Calculated properties

calcium metagermanate (P1̄)
functional: DFT (r2SCAN)
bulk modulus: 74 GPa
expt.: bulk modulus = 82 GPa (wollastonite)

cristobalite-type BPO4 (I-4)
functional: G0W0 from r²SCAN
calculated least direct gap by G0W0 with spin-orbit coupling: 11.40 eV
calculated excess of the least direct gap over the band gap by G0W0 with spin-orbit coupling: 0.17 eV

EuGe₄In₂Ir₄ (I4̄2m)
functional: DFT (r2SCAN)
largest atomic moment: 6.80 μB
magnetisation: 0.00 T
lead of parallel spins over the best other order: -5 meV per magnetic atom

SrNiSn2 (Cmcm)
functional: r²SCAN+rVV10
net moment: 0.00 μB/atom

Al₂LiO₅S₂Y₂ (Immm)
functional: DFT (r2SCAN)
remark: the magnetic order is undecided
net moment: 0.06 μB/atom

potassium pentafluoroaluminate (P4/mmm), (111) surface
functional: r²SCAN+rVV10
surface energy: 0.45 J/m2

AlCaPt₂Si (P4/nmm)
functional: DFT (r2SCAN)
net moment: 0.00 μB/atom

orthorhombic magnesium silicon nitride (Pna2₁)
functional: DD-r²SCANH
excess of the least direct gap over the band gap by DD-r2SCANH: 0.45 eV

Mg5Pd2Ga5 (C2/m), (31-3) surface
functional: DFT (r2SCAN)
work function: 3.80 eV

Ag₃LiO₄ (P1̄)
functional: DFT (r2SCAN)
energy of formation: -0.51 eV/atom

Ag₂MnO₄Zn (P2/c), (001) surface
functional: r²SCAN+U
ionization energy: 5.46 eV

BaZnB2O5 (C2)
functional: hybrid DFT (HSE06)
calculated band gap: 5.46 eV